DFT results

1. 4H-SiC (P63mc), P on Si's site next to a vacancy of Si, 4H polytype, charge -2, spin 1/2, on the hexagonal site of Si and the quasi-cubic site of Si, about C1 symmetry, nucleus: C with 4 Si at 1.88 to 1.90 Å, 2.92 Å from the atom with the most spin: PBEsol on HSE06 geometries ¹³C Fermi contact term a 11.8 MHz, b(¹³C) (where A∥ = a + 2b) 5.90 MHz, spin density integrated over the atom's Voronoi cell 0.052 electrons